DFT results

AgCrF7 (Pnma) was studied in DFT (r2SCAN), where its net moment equals 0.00 μB/atom.
CuCdF$_4$ (I4/mcm) was studied in r²SCAN+U, where its net moment equals 0.00 μB/atom.
Within DFT (r2SCAN), SrNi4P2 (R-3m) is found to have a net moment of 0.00 μB/atom.
Within r²SCAN+U, MgNiP$_2$O$_7$ (P2$_1$/c) is found to have a net moment of 0.00 μB/atom.
Li$_5$Ti$_2$V$_5$O$_{12}$ (P1) was studied in r²SCAN+U, where its net moment equals 0.08 μB/atom.
Within r²SCAN+U, NiFeNbO$_4$F$_2$ (Pm) is found to have a net moment of 0.00 μB/atom.
Within DFT (r2SCAN), V2MnRh9 (P4/mmm) is found to have a net moment of 0.00 μB/atom.
Within r²SCAN+U, MnCr$_2$VO$_8$ (Cmmm) is found to have a net moment of 0.17 μB/atom.
Ac$_6$CrSi$_2$S$_{14}$ (P1) was studied in r²SCAN+rVV10, where its net moment equals 0.00 μB/atom.
ScTiAs (P4/nmm) was studied in DFT (r2SCAN), where its net moment equals 0.00 μB/atom.
Within DFT (r2SCAN), SrY3Mg4 (P4/mmm) is found to have a net moment of 0.04 μB/atom.
Within DFT (r2SCAN), Ti2MnNiPd2Al2 (P-4m2) is found to have a net moment of 0.00 μB/atom.